Formula & Symmetry & Case & Method & Result \\
\hline
ScVC$_{2}$ & Pnma, no. 62 & - & r2SCAN & total magnetic moment per atom 0.00 Bohr magnetons per atom \\
TiAl7 & P4/nmm & (114) surface & r2SCAN & workfunction 4.19 eV \\
ordered In$_{0.5}$Ga$_{0.125}$Al$_{0.375}$TeI$_{0.5}$Br$_{0.5}$ & P3m1, no. 156 & - & r2SCAN+rVV10 & calculated Kane parameter E$_{p}$ for the transition across the lowest direct bandgap 0.11 eV \\
Be$_{5}$Ga$_{2}$N$_{2}$S$_{5}$ & R3m, no. 160 & - & DD-r2SCANH with spin-orbit coupling & calculated VBM–CBM gap 2.47 eV \\
Al3Si9O3N13 & P63/m & - & DD-r2SCANH & calculated VBM–CBM gap 6.07 eV \\
Y$_{2}$GeI$_{2}$ & R$\bar{3}$m, no. 166 & temperature: 300 & r2SCAN+D4 & lattice thermal conductivity along the most conductive direction at 300 K (BTE, r2SCAN) 6.89 W/mK; direction-averaged phonon thermal conductivity of the isotopically pure crystal at 300 K from the Boltzmann transport equation with r2SCAN 4.86 W/mK; four-phonon scattering fraction for heat-carrying modes at 300 K from the Boltzmann transport equation with r2SCAN 7.0 %; thermal-conductivity-weighted median phonon mean free path at 300 K from r2SCAN BTE calculations 47.3 nm; aa component of the lattice thermal conductivity tensor at 300 K (BTE with r2SCAN force constants) 6.89 W/mK; κ$_{L}$ along b at 300 K (r2SCAN, phonon BTE) 6.89 W/mK \\
Ca$_{2}$Al$_{2}$O$_{5}$ (C2A) & P$\bar{3}$m1, no. 164 & - & r2SCAN & calculated E$_{g}$ (direct) 2.64 eV \\
Ca$_{2}$Al$_{3}$O$_{6}$ & I$\bar{4}$3m, no. 217 & gap: HSE06, wavelength: 589, thickness: 500 & r2SCAN & calculated Kane parameter E$_{p}$ for the transition across the lowest direct bandgap 1.87 eV \\